DFT results

Calculations on In3Te4Se (R-3m) with r2SCAN+rVV10 yield a bulk modulus of 39 GPa.